Computed values

compound & symmetry & method & a-axis lattice constant [Å] & length of lattice vector b [Å] & cell parameter along the c axis [Å] & crystal density [g/cc] & avg. NN distance rNN [Å] \\
\hline
Cd2Ga2Sn3 & No. 2 & DFT (r2SCAN) & 4.145 & 7.085 & 6.981 & 7.025 & 2.921 \\